We ran r2SCAN+rVV10 on C6H6 adsorbed on methylated amorphous SiO2 as a model for SiOCH, with 2.8 Si–CH3 nm⁻² and 1.4 OH nm⁻² (1.45 nm² cell) (remark: not checked against measurements; one patch of a glass that a learned potential made; the slab may have a lower form) and found that its ΔE_ads for the molecularly adsorbed state (negative = stable) is -0.58 eV. When MoCl5 adsorbed on a full inhibitor layer of benzenethiol (bound by PhSH + OH* → C6H5S* + H2O; 2.7 per nm²) on amorphous Al2O3 with 7.2 OH per nm² (1.11 nm² cell) is calculated with r2SCAN+rVV10 (remark: not checked against measurements; one patch of a glass that a learned potential made; the slab has a lower form), the ΔE_ads for the molecularly adsorbed state (negative = stable) is -1.68 eV.